DFT results

Within r2SCAN+rVV10, tetragonal InSc₂Cl₂F₅ (I4/mmm, #139) is found to have a crystal density of 3.22 g/cm3, an energy above the convex hull of competing phases of 174 meV atom⁻¹ and a cohesive energy (E_coh) of 5.03 eV per atom.
triclinic Si₂NCl₇ (P1, #1) was studied in r2SCAN+D4, where its total magnetic moment per atom equals 0.00 μB per atom.